{"compound": "Nb₂ZrSeTe₅", "space_group": "#156", "method": "r2SCAN+D3(BJ)", "volume per atom [Å^3/atom]": 27.0}